| formula | case | functional | remark | result |
|---|---|---|---|---|
| a-SiO₂ (4.1 OH/nm²) | reaction O-H* + RuO4 → O-RuO3(OH)* at a full inhibitor layer of butylphosphonic acid (bound by BuPO3H2 + OH* → PC4H10O3* + H2O; 3.4 per nm²), less one molecule per cell,, supercell area 1.45 nm², p_gas = 10 Pa | transition-state theory on r²SCAN+rVV10 | not checked against measurements; an unconfirmed saddle; one patch of a glass that a learned potential made; the product can fall back, so it assumes a further step that takes 1 s; the slab has a lower form; with estimated vibrations | log10 of the net rate per site in s⁻¹, ignoring competing reactions (150 °C) -20.4; log10 of the net rate per site in s⁻¹, ignoring competing reactions (250 °C) -18.8; log10 of the net rate per site in s⁻¹, ignoring competing reactions (350 °C) -17.7 |
| isolated system of one neutral iron atom and one neutral krypton atom | most stable electronic state found, E = 0 for the dissociated atoms | scalar-relativistic LDA | not checked against measurements | interaction energy (0.25 Å apart) 9641.5 eV; interaction energy (0.3 Å apart) 6361.2 eV; interaction energy (0.35 Å apart) 4266.9 eV; interaction energy (0.4 Å apart) 2911.8 eV; interaction energy (0.45 Å apart) 2065.9 eV; interaction energy (0.5 Å apart) 1514.2 eV |